1. R-3m KLaTe2(10-14) on Fm-3m MgO(100): r2SCAN+rVV10 with HSE06 band edges valence offset (film less substrate) 2.22 eV, conduction offset (film less substrate) -2.52 eV